First-principles data

According to DFT (r2SCAN), indium on the gallium sublattice at the Ga-core 30° Shockley partial dislocation in GaP [F4̄3m] (Burgers vector 1/6⟨112⟩, line along ⟨110⟩, glide plane (111), core structure: glide set, with its core atoms paired along the line, one defect per 15.4 Å of line) has an In nearest-neighbour distance at the dislocation core (q = 0) of 2.52 Å, a Löwdin charge on In at the dislocation core in charge state 0 of 0.34 e, a lowest-energy site to core center distance (q = 0) of 3.1 Å and an excess Voronoi volume of its most stable site in the clean dislocation core, for charge state 0 of 5.1 %.